First-principles data

Q: What does r2SCAN+U give for Cl8CoLi6 Suzuki phase (remark: without LO-TO splitting)?
A: The highest Γ-point phonon frequency is 403 1/cm.